{"compound": "amorphous HfO2", "system": "reaction Hf-O + H2O → Hf-OH + H-O of one molecule with one Hf-O bond, at one 2.08 Å bond picked for a low transition state, with the attacked Hf bonded to 6 O, and the leaving O to 3 Hf at angles of 106° and 147° to the bond", "method": "transition-state theory on r²SCAN+rVV10", "remark": "not checked against measurements; a learned potential made the glass; other bonds change too; the attacked bond doesn't fully break; no tunnelling or back reaction", "log10 of the pre-exponential factor in s⁻¹ at 25 °C, including the zero-point contribution": 14.1, "log10 of the pre-exponential factor in s⁻¹ at 400 °C, including the zero-point contribution": 13.3, "log10 of the pre-exponential factor in s⁻¹ at 900 °C, including the zero-point contribution": 13.0}
{"compound": "the gas-phase reaction CH3CHCCCH2 → CH2CCCH + CH3", "method": "r²SCAN+rVV10//PBE0-D3(BJ)", "remark": "not checked against measurements", "ΔH_rxn at 298 K [kJ mol⁻¹]": 322.9}
{"compound": "amorphous InGaZnO₄ quenched at 3 K/ps", "system": "O atom (bonded to 1 In, 2 Ga and 1 Zn; 3.78 Å from the defect) at an O vacancy (charge +2; the missing O was bonded to 3 Ga; nearest metals Ga at 1.7 Å, Ga at 2.1 Å, Ga at 2.7 Å, Ga at 2.7 Å and In at 3.3 Å)", "method": "r²SCAN", "remark": "such values missed their lab check; a learned potential made the glass; includes a lasting rearrangement of the glass", "C_Q(¹⁷O) [MHz]": -2.95, "EFG asymmetry parameter η": 0.54}
{"compound": "the reaction SiF2CH3* → CH3* + SiF2* on Si-terminated NbSi2(10-12)", "method": "rev-vdW-DF2", "C–Si distance in the transition state, breaking bond [Å]": 2.07, "rigid-slab imaginary frequency at the first-order saddle point, given as a positive number [cm^-1]": 175, "net charge on the adsorbate at the saddle point (Bader partitioning) [e]": -0.47, "ΔE_ZPE‡ for the forward reaction [eV]": -0.04}
{"compound": "AlN (aluminum nitride)", "system": "Ir_Al, charge +2, atom: Al with 4 N at 1.86 to 1.95 Å, 3.0 Å from the defect", "method": "PBEsol ΔSCF on r²SCAN geometries", "remark": "such values missed their lab check, which had only other elements", "Al 2p core-level shift relative to the perfect crystal [eV]": 1.00}
{"compound": "isolated neutral Li–Os atom pair", "system": "lowest state found, a positive value means Os is the positive end of the dipole", "method": "scalar-relativistic r²SCAN", "dipole moment μ at an interatomic distance of 0.125 Å [D]": 0.22, "dipole moment μ at an interatomic distance of 0.15 Å [D]": 0.26, "dipole moment μ at an interatomic distance of 0.2 Å [D]": 0.34, "dipole moment μ at an interatomic distance of 0.25 Å [D]": 0.40, "dipole moment μ at an interatomic distance of 0.3 Å [D]": 0.88, "dipole moment μ at an interatomic distance of 0.35 Å [D]": 1.08}
{"compound": "TaSi₂ (tantalum disilicide)", "space_group": "P6₂22, No. 180", "system": "Au solute, element-rich limits at μi = μi(pure element) or where a vacancy formation energy reaches zero, other compounds neglected", "method": "r²SCAN", "remark": "not checked against measurements", "equilibrium interstitial diffusion activation energy Q in the Ta-rich limit, measured from its lowest-energy site [eV]": 5.11, "equilibrium interstitial diffusion activation energy Q in the Si-rich limit, measured from its lowest-energy site [eV]": 4.42}
{"compound": "O₂_S in free-standing monolayer 1T-HfS₂", "method": "rev-vdW-DF2", "remark": "depends on the cell's size; one charge is never the lowest in HSE06 (negative U); such values missed their lab check", "(-1/0) acceptor level above the valence band [eV]": 1.18, "(-1/0) acceptor level below the conduction band [eV]": 0.04, "(0/-1) charge transition level relative to the vacuum level [eV]": -5.34}
{"compound": "reaction HBr* → Br* + H* on Si/Ti-terminated C54-TiSi2(131) (axes a < b < c)", "method": "harmonic transition-state theory on RPBE//rev-vdW-DF2", "remark": "the saddle is mainly another motion than the bond's breaking", "300 °C reverse rate constant per site at unit coverages, log10(k/s⁻¹)": -4.3, "log10 of the reaction probability per gas-surface collision at 300 °C": -3.8}
{"compound": "pristine Mo(110)", "system": "ordered monolayer of the carboxylic acid C12H24O3 (R-COOH → RCOO* + ½ H2, R = 11-hydroxyundecyl), 4.77 molecules/nm², 1 per cell", "method": "BEEF-vdW on rev-vdW-DF2 geometries", "remark": "this kind of calculation missed its lab check; such changes were mostly too negative; a carboxylate has bent over, and binds through its carbon too", "work function shift ΔΦ on coating [eV]": -0.52}
{"compound": "bare W(110) surface", "system": "reaction HfCp2Cl2 → Hf(C5H5)2Cl* + Cl* (HfCp2Cl2 = dichlorobis(cyclopentadienyl)hafnium) at a full inhibitor layer of aniline (bound by aniline → C6H6N* + ½ H2; 2.0 per nm²), less one molecule per cell,, at a gas pressure of 10 Pa, in a 1.48 nm² simulation cell", "method": "transition-state theory on r²SCAN+rVV10", "remark": "not checked against measurements; the product can fall back, so it assumes a further step that takes 1 s; with estimated vibrations", "base-10 logarithm of the per-site net rate in s⁻¹ at 150 °C, assuming no competing reactions": 3.4, "base-10 logarithm of the per-site net rate in s⁻¹ at 250 °C, assuming no competing reactions": 2.8, "base-10 logarithm of the per-site net rate in s⁻¹ at 350 °C, assuming no competing reactions": 1.8}
{"compound": "non-crystalline In-Zn oxide of metal composition In:Zn = 2:1", "system": "O atom (neighbours Zn at 1.88 Å (which has 4 O), In at 2.07 Å (5 O), In at 2.13 Å (5 O); 2.49 Å from the defect) at interstitial H (charge -1; as H on metal; nearest metals Zn at 1.6 Å, In at 2.1 Å, In at 3.1 Å, In at 3.6 Å and Zn at 3.6 Å)", "method": "r²SCAN", "remark": "not checked against measurements; a learned potential made the glass; usually not the lowest form at this charge; without the cell's charged background, about 0.2 eV higher per unit of positive charge; with the core hole its sign may differ", "initial-state ΔBE(O 1s) vs. the O mean in the defect-free film [eV]": -0.38, "change in the atom's initial-state O 1s binding energy on introducing the defect [eV]": -0.49}
{"compound": "fluorine incorporated in place of oxygen in an amorphous oxide of In, Ga and Zn in the atomic ratio 1:3:2", "system": "O position with first-shell Ga at 1.84, 1.85 Å and Zn at 1.99 Å in the undefected host, EF at the CB minimum, (1/2)F₂ and (1/2)O₂ as energy references", "method": "HSE", "remark": "a learned potential made the glass; not checked against measurements; one site in one model; the ion has left its site, so it's more like an interstitial near a neutral vacancy", "formation energy in charge state -1 [eV]": 0.43}
{"compound": "N₂H₄* + Cl* -> NH₂NH* + HCl* on Ru (0001)", "method": "optB88-vdW//rev-vdW-DF2", "remark": "not checked against measurements", "reaction energy at infinite separation of the adsorbed species [eV]": 1.24}
{"compound": "Si (silicon)", "system": "Cu_Si, charge 0, spin 1/2, about Cs symmetry, nucleus: Si with 4 Si at 2.36 to 2.37 Å, 3.87 Å from the atom with the most spin, mean of 2 alike", "method": "HSE", "remark": "not the lowest state that a search found; not HSE06's ground state; may be spin-contaminated; sensitive to the k-mesh", "local spin population from Voronoi analysis [electrons]": 0.025, "s-orbital spin population in the atom's PAW sphere [electrons]": 0.002, "integrated p spin density inside the atomic PAW sphere [electrons]": 0.011, "d contribution to the site's PAW-sphere spin magnetisation [electrons]": 0.001}
{"compound": "H_i near the SiO₂/Si₀.₅Ge₀.₅(001) interface, Si₀.₅Ge₀.₅ strained to Si", "system": "8.4 Å into the Si0.5Ge0.5 from interface 1, bonded to 1 Ge + 1 Si at charge +1, bonded to 1 Si at charge -1, Fermi level at the VBM of Si0.5Ge0.5, against H2 molecules", "method": "r²SCAN", "remark": "one site in one model; not checked against measurements", "defect formation energy in charge state +1 [eV]": 1.49, "defect formation energy in charge state 0 [eV]": 1.74, "defect formation energy in charge state -1 [eV]": 1.57}
{"compound": "rearranged form of amorphous Si3N4 with F and NH, after replacing 3.4 N per nm² by 3 F each", "system": "reaction N(surface) + 3 HF(g) → 3 F(surface) + NH3(g), lateral cell area of 1.16 nm²", "method": "rev-vdW-DF2//r²SCAN+rVV10", "remark": "not checked against measurements; a rebuilt layer, which a real surface needn't reach; its edge-sharing tetrahedra may be unusually reactive; one patch of a glass that a learned potential made", "cumulative average reaction energy up to this coverage, starting from zero [eV]": -3.54, "avg. reaction energy, initial coverage 2.6 nm⁻², final coverage as stated [eV]": -2.72}
{"compound": "alpha-quartz silicon dioxide", "space_group": "P3₂21, No. 154", "system": "F_O-F_O associate, charge +1, spin 1/2, about C1 symmetry, nucleus: O with 2 Si at 1.58 to 1.64 Å, 3.38 Å from the atom with the most spin", "method": "HSE", "remark": "this charge is never the stable one", "oxygen-17 hyperfine interaction tensor eigenvalue closest to zero [MHz]": -51.6, "¹⁷O HFC principal value Aii (second largest in magnitude) [MHz]": -51.9, "¹⁷O principal hyperfine coupling constant (largest in magnitude) [MHz]": -67.9, "core correction A1c to the ¹⁷O Fermi-contact hyperfine coupling [MHz]": 3.05}
{"compound": "dissociation of SnH(OH)₂ into Sn(OH)₂ and H in the gas phase", "method": "CCSD(T)//ωB97X-D3(BJ)", "remark": "not checked against measurements", "ΔE_diss(0 K) [eV]": 0.87}
{"compound": "amorphous 1:1:2 indium-gallium-zinc oxide", "system": "O atom (bonded to 1 In, 1 Ga and 2 Zn; to 1 In and 3 Zn without the defect; 2.66 Å from the defect) at interstitial H (charge -1; as H on metal; nearest metals Zn at 1.7 Å, Zn at 1.7 Å, Ga at 2.5 Å, Zn at 3.0 Å and Ga at 3.2 Å)", "method": "r²SCAN", "remark": "not checked against measurements; a learned potential made the glass; usually not the lowest form at this charge; without the cell's charged background, about 0.2 eV higher per unit of positive charge; with the core hole its sign may differ", "initial-state ΔBE(O 1s) vs. the O mean in the defect-free film [eV]": -0.59, "change in the atom's initial-state O 1s binding energy on introducing the defect [eV]": -0.45}
{"compound": "Er-doped layered hexagonal GaN (16.7% of cation sites, layers held flat)", "system": "0 GPa, Ga₄₀Er₈N₄₈ quasirandom supercell, single configuration", "method": "LDA", "remark": "the same calculation in HSE06 missed its lab check; 4f levels left out", "calculated VBM–CBM gap (counting any defect levels) [eV]": 1.4}
{"compound": "GaN (gallium(III) nitride)", "space_group": "P6₃mc, No. 186", "system": "ordered alloy with In substituting for 1 of 2 Ga atoms, wurtzite-type, uncharged GaInN₂ cell with P3m1 symmetry, In ordered into full (0001) monolayers, shear plane (10-10), shear direction [-12-10], stress-free in all other components", "method": "RPBE", "remark": "not checked against measurements; earlier instabilities weren't tested", "ideal shear strength τ_max (first peak of true stress vs. strain) [GPa]": 11.5, "engineering shear strain at peak shear stress [%]": 28, "solute-induced relative change in the ideal shear strength (ISS) of the host [%]": -38.2}
{"compound": "O ingress at the Al-terminated (110) face of Al₃Ti", "system": "1.4 oxygen atoms nm⁻², surface to subsurface (depth ≤ 2.15 Å), most stable site in each region", "method": "r²SCAN+rVV10 on rescaled rev-vdW-DF2 geometries", "remark": "not checked against measurements", "ZPE-uncorrected overall barrier [eV]": 1.90}
{"compound": "unsupported ultrathin film of rutile-phase TiO₂ (P42/mnm) consisting of 4 cation planes parallel to (110)", "system": "2×1 cell, with 2 × (O replaced by 2 F) on each face per 38 Å² cell", "method": "one-shot HSE06 on r²SCAN+rVV10 orbitals and geometries", "remark": "not checked against measurements; these methods wrongly put other TiO2 phases below rutile", "energy relative to the bulk rutile (P42/mnm) phase and free HF and H2O at 0 K [meV per cation]": -141.7}